{"compound": "Mg6Te5Se", "space_group": "C2/m", "system": "-2.4% strain applied along the [010] axis", "method": "DFT-r2SCAN", "electron effective mass [m_e]": 0.24}
{"compound": "ordered CuZn0.5Cd0.5GaS3", "space_group": "P1", "system": "under biaxial strain of +2.4% in the (001) plane, other dimensions fixed", "method": "GW (G0W0 from PBE)", "calculated smallest direct gap [eV]": 0.793}
{"compound": "Cd4S2SeTe", "space_group": "P3m1", "system": "-2% uniaxial strain along [0001]", "method": "DFT-PBEsol", "remark": "without LO-TO splitting", "highest zone-center phonon [cm-1]": 288}
{"compound": "InAl2P2Sb", "space_group": "Cm", "method": "DFT-PBEsol", "lowest optical phonon at the zone centre (negative if imaginary) [cm⁻¹]": 65.07}